crystal	system	theory	remark	⁷¹Ga QCC (C_Q) [MHz]
amorphous Ga-Zn-O with Ga:Zn = 5:1	Ga atom (bonded to 5 O at 1.89 to 1.97 Å), defect-free, quenched sample 3	LAK on r²SCAN geometries	such values missed their lab check; a learned potential made the glass	17.7